Simulation summary

According to r²SCAN, BaTi2AlO6 (space group Cm) has a minimum distance from Ba to its nearest neighbors of 2.438 Å and a longest Ba bond length in the first coordination shell of 2.625 Å.
According to r²SCAN, Ba2Bi2O7 (space group C2/m) has a minimum distance from Ba to its nearest neighbors of 2.574 Å and a longest Ba bond length in the first coordination shell of 2.748 Å.
According to r²SCAN, Ba3Au4In2 (space group C2/m) has a minimum distance from Ba to its nearest neighbors of 3.314 Å and a longest Ba bond length in the first coordination shell of 3.947 Å.
At the r²SCAN level, Ba2CuAg3O4 (space group C2/m) shows a minimum distance from Ba to its nearest neighbors of 2.552 Å and a longest Ba bond length in the first coordination shell of 2.967 Å.
At the HSE06 level, Ruddlesden-Popper Ba2ZrO4 (space group I4/mmm) (+1.5% shear strain between [001] and [100]) (remark: doubtful: two programs disagree under PBEsol) shows a minimum distance from Ba to its nearest neighbors of 2.623 Å.